formula, case, method, remark, result
F as an interstitial at the interface of TiC(111) on 4H-SiC(000-1), 3.05×10¹⁴ per cm², HSE06, a lone dopant may differ; an idealized interface; the same calculation in r2SCAN failed its lab check on Si and Ge, interstitial impurity energy in bulk 4H-SiC relative to the main interface site 2.10 eV; relative energy of the interface interstitial (main interface site as zero) 0.00 eV; energy of an interstitial in bulk TiC relative to the main interface site 0.73 eV
Se_N substitutional defect at the interface between Pt(001) and GaN(0001), 1.42×10¹⁴ per cm², r2SCAN, a lone dopant may differ; an idealized interface; this method failed its lab check on Si and Ge, relative energy (N site in bulk-like GaN vs. main interface site) 2.23 eV; energy at the N site in the sixth atomic layer of GaN relative to the main interface site 1.62 eV; energy on the N site in the fourth atomic layer of GaN relative to the main interface site 1.16 eV; energy change on moving the impurity from the main interface site to the N site in the second atomic layer of GaN 0.00 eV
substitutional Ge on the Ga site at the Au(001)/GaAs(001) interface, 1.56×10¹⁴ per cm², r2SCAN, an idealized interface; this method failed its lab check on Si and Ge, "relative energy (Ga site in bulk-like GaAs vs. main interface site) 0.93 eV; dopant energy when replacing gallium in the seventh atomic layer on the GaAs side, referenced to the principal interface site 0.78 eV; ΔE vs. main interface site (Ga site, 3rd atomic layer of GaAs) 0.30 eV; relative energy when substituting for Ga in the first GaAs atomic layer (main interface site = 0) 0.00 eV"
P in place of Ge at the interface of TiGe2(010) on Ge(001), 1.24×10¹⁴ per cm², r2SCAN, the contact is strongly strained; an idealized interface; this method failed its lab check, "ΔE vs. main interface site (Ge site, 3rd atomic layer of TiGe2) 0.18 eV; relative energy (Ge site in bulk-like TiGe2 vs. main interface site) 0.40 eV"
Cd replacing Ga or In at the interface of In0.25Ga0.75As grown on GaAs(001), 1.56×10¹⁴ per cm², r2SCAN, -, "relative energy (Ga site in bulk-like GaAs vs. main interface site) 0.23 eV; dopant energy when replacing gallium in the seventh atomic layer on the GaAs side, referenced to the principal interface site 0.23 eV; ΔE vs. main interface site (Ga site, 3rd atomic layer of GaAs) 0.17 eV; relative energy when substituting for Ga in the first GaAs atomic layer (main interface site = 0) 0.17 eV; energy change on moving the impurity from the main interface site to the In site in the second atomic layer of In0.25Ga0.75As 0.23 eV; energy change on moving the impurity from the main interface site to the Ga site in the second atomic layer of In0.25Ga0.75As 0.00 eV"
TiN(001)/In0.5Ga0.5As(001) interface with S substituted for As, 1.44×10¹⁴ per cm², r2SCAN, an idealized interface; this method failed its lab check on Si and Ge, "relative energy (As site in bulk-like In0.5Ga0.5As vs. main interface site) 1.23 eV; dopant energy when replacing arsenic in the seventh atomic layer on the In0.5Ga0.5As side, referenced to the principal interface site 1.09 eV; ΔE vs. main interface site (As site, 3rd atomic layer of In0.5Ga0.5As) 0.68 eV; relative energy when substituting for As in the first In0.5Ga0.5As atomic layer (main interface site = 0) 0.00 eV"
B replacing Al or Ga at the interface of Al0.25Ga0.75As grown on GaAs(001), 1.56×10¹⁴ per cm², r2SCAN, -, relative energy (Ga site in bulk-like Al0.25Ga0.75As vs. main interface site) 0.06 eV; relative energy (Al site in bulk-like Al0.25Ga0.75As vs. main interface site) 0.00 eV
TiSi(101)/Si(001) junction with Pt replacing Ti at the interface, 1.69×10¹⁴ per cm², r2SCAN, another sort of site lies lower; a lone dopant may differ; an idealized interface; this method failed its lab check, "energy on the substitutional site in the interior of Si relative to the main interface site 0.51 eV; energy difference ΔE for Si-site substitution in the first Si atomic layer, measured from the main interface site -1.60 eV; relative energy when substituting for Ti in the first TiSi atomic layer (main interface site = 0) 0.14 eV; energy change on moving the impurity from the main interface site to the Ti site in the second atomic layer of TiSi 0.00 eV; ΔE vs. main interface site (Ti site, 3rd atomic layer of TiSi) 0.12 eV; relative energy (Ti site in bulk-like TiSi vs. main interface site) 0.12 eV"
yttrium substitution for cobalt at the CoSi2(001)/Si(001) interface with half an atomic plane of Co, 1.69×10¹⁴ per cm², HSE06, another sort of site lies lower; the contact is strongly strained; a lone dopant may differ; an idealized interface; the same calculation in r2SCAN failed its lab check, interface Co-site substitution energy relative to the main interface site 0.00 eV; relative energy of the interface interstitial (main interface site as zero) -0.61 eV; relative energy (Co site in bulk-like CoSi2 vs. main interface site) 3.69 eV
Si→N substitution at the MoSi2(110)/Si(111) junction interface, 1.95×10¹⁴ per cm², r2SCAN, another sort of site lies lower; the contact is strongly strained; an idealized interface; this method failed its lab check, "energy on the substitutional site in the interior of Si relative to the main interface site 1.59 eV; relative energy of an interstitial in bulk silicon (main interface site as zero) 1.33 eV; E(Si site, 6th atomic layer of Si) − E(main interface site) 1.52 eV; site energy when replacing a host atom in the third silicon atomic layer, with the main interface site taken as zero 1.41 eV; energy difference ΔE for Si-site substitution in the first Si atomic layer, measured from the main interface site 1.43 eV; relative energy when substituting for Si in the first MoSi2 atomic layer (main interface site = 0) 0.00 eV"
In in place of Si at the interface of NiSi(101) on Si(111), 1.95×10¹⁴ per cm², r2SCAN, an idealized interface; this method failed its lab check, "energy on the substitutional site in the interior of Si relative to the main interface site 1.45 eV; E(Si site, 6th atomic layer of Si) − E(main interface site) 1.40 eV; site energy when replacing a host atom in the third silicon atomic layer, with the main interface site taken as zero 1.14 eV; energy difference ΔE for Si-site substitution in the first Si atomic layer, measured from the main interface site 1.03 eV; relative energy when substituting for Si in the first NiSi atomic layer (main interface site = 0) 0.00 eV; energy change on moving the impurity from the main interface site to the Si site in the second atomic layer of NiSi 0.45 eV"
Si→Ge substitution at the ZrSi2(010)/Si(001) junction interface, 1.69×10¹⁴ per cm², r2SCAN, the contact is strongly strained; an idealized interface; this method failed its lab check, "energy on the substitutional site in the interior of Si relative to the main interface site 0.04 eV; energy change on moving the dopant from the main interface site to the Si lattice site in the seventh atomic layer on the Si side 0.04 eV; site energy when replacing a host atom in the third silicon atomic layer, with the main interface site taken as zero 0.05 eV; substitutional impurity energy in the second atomic plane of silicon, referenced to the principal interface site 0.08 eV; energy difference ΔE for Si-site substitution in the first Si atomic layer, measured from the main interface site 0.18 eV; energy change on moving the impurity from the main interface site to the Si site in the second atomic layer of ZrSi2 0.00 eV"
Si→Ge substitution at the PtSi(110)/Si(111) junction interface, 1.3×10¹⁴ per cm², r2SCAN, an idealized interface; this method failed its lab check, "energy on the substitutional site in the interior of Si relative to the main interface site 0.06 eV; E(Si site, 6th atomic layer of Si) − E(main interface site) 0.05 eV; site energy when replacing a host atom in the third silicon atomic layer, with the main interface site taken as zero 0.03 eV; substitutional impurity energy in the second atomic plane of silicon, referenced to the principal interface site 0.02 eV; energy difference ΔE for Si-site substitution in the first Si atomic layer, measured from the main interface site 0.00 eV; relative energy (Si site in bulk-like PtSi vs. main interface site) 0.50 eV"
Ge→B substitution at the NiGe(010)/Ge(001) junction interface, 1.55×10¹⁴ per cm², r2SCAN, an idealized interface; this method failed its lab check, relative energy (Ge site in bulk-like NiGe vs. main interface site) 0.74 eV
As in place of Si at the interface of NiSi(101) on Si(111), 1.95×10¹⁴ per cm², r2SCAN, a lone dopant may differ; an idealized interface; this method failed its lab check, "energy on the substitutional site in the interior of Si relative to the main interface site 0.99 eV; E(Si site, 6th atomic layer of Si) − E(main interface site) 0.94 eV; site energy when replacing a host atom in the third silicon atomic layer, with the main interface site taken as zero 0.80 eV; energy difference ΔE for Si-site substitution in the first Si atomic layer, measured from the main interface site 0.59 eV; relative energy when substituting for Si in the first NiSi atomic layer (main interface site = 0) 0.00 eV; relative energy (Si site in bulk-like NiSi vs. main interface site) 1.16 eV"
"Pt dopant on the interfacial Co site of the CoSi2(001)/Si(001) contact, sevenfold interface structure", 1.69×10¹⁴ per cm², HSE06, the contact is strongly strained; an idealized interface; the same calculation in r2SCAN failed its lab check, relative energy when substituting for Co in the first CoSi2 atomic layer (main interface site = 0) 0.00 eV; relative energy (Co site in bulk-like CoSi2 vs. main interface site) 0.46 eV